Calculated properties

r²SCAN+rVV10 gives arsenic(III) selenide in P-3m1 a ΔE(VB1–VB2) of 0.27 eV.